With GGA-PBEsol, we obtain for CsRbSe (space group P4/mmm) (2 + 2 superlattice) an effective mass of electrons of 0.32 m0.
Calculations on MoWS3Se (space group P3m1) (1 + 1 superlattice) with LDA (remark: doubtful) yield an effective mass of electrons of 0.54 m0.
Calculations on MoTeSe (space group #160) with PBE+D3(BJ) yield an effective mass of electrons of 0.49 m0.
Calculations on Sr2BiTaO6 (strontium bismuth tantalum oxide) (space group #38) with GGA-PBEsol (remark: doubtful) yield an effective mass of electrons of 1.63 m0.
Calculations on SbAsSSeI2 (space group #6) (superlattice, 1/1 stacking) with LDA yield an effective mass of electrons of 0.27 m0.
Calculations on MgZnTe2 (magnesium zinc telluride) (space group #115) with GGA-PBEsol yield an effective mass of electrons of 0.13 m0.
Calculations on chalcopyrite copper gallium disulfide with GGA-PBEsol yield an effective mass of electrons of 0.10 m0. In experiments on CuGaS2 (I-42d), the electron mass is 0.13 m_e (phase-shift-difference).
With GGA-PBEsol, we obtain for AlGa2InAs2P2 (space group #6) (superlattice, 3/3 stacking) an effective mass of electrons of 0.08 m0.
Calculations on Ca2Cs2Br3Cl3 (space group #164) (superlattice, 2/2 stacking) with BLYP yield an effective mass of electrons of 0.62 m0.
Calculations on Zn2Cd2S3Te (space group #25) with GGA-PBE yield an effective mass of electrons of 0.10 m0.
With GGA-PBE, we obtain for HfZrSnSiO8 (space group I-4m2) (1 + 1 superlattice) an effective mass of electrons of 0.65 m0.
Calculations on GaAlIn2SSe3 (space group #156) (superlattice, 1/1 stacking) with rVV10 yield an effective mass of electrons of 0.11 m0.
Calculations on PbCdCs2Br3Cl3 (space group #160) (superlattice, 1/1 stacking) with GGA-PBE (remark: doubtful) yield an effective mass of electrons of 0.29 m0.
With AM05, we obtain for Ga2Al2P3As (space group #38) (superlattice, 1/1 stacking) an effective mass of electrons of 0.30 m0.
Calculations on RbKNb2O6 (rubidium potassium niobium oxide) (space group #28) (superlattice, 2/2 stacking) with GGA-PBE (remark: doubtful) yield an effective mass of electrons of 0.50 m0.
Calculations on MgCdO2 (magnesium cadmium oxide) (space group #8) with GGA-PBE yield an effective mass of electrons of 0.22 m0.